Simulation summary

| compound | symmetry | functional | remark | formation energy from the elements [eV atom⁻¹] |
|---|---|---|---|---|
| Cu₃AuZn₄ | P4/mmm, tetragonal | PET-MAD-S 1.6 (machine-learned potential) | - | -0.14 |
| NbRuRhPt | Pmmm, orthorhombic | PET-OMAD-S (machine-learned potential) | - | -0.51 |
| Sr₂Pd₃Ge | R3̄m, rhombohedral | rMS-RPBEl | doubtful: it includes the strain energy of another functional's geometry | -0.62 |
| Sn2Pb3GeTe6 | P1 | SevenNet-l3i5 (machine-learned potential) | - | -0.31 |